Calculated properties

According to r2SCAN meta-GGA, monoclinic CdS2O7 (C2) has a net magnetic moment μ of 0.00 μB/atom.
According to DFT-LDA, monoclinic AgCdI3 (Cc) has a net magnetic moment μ of 0.00 μB/atom.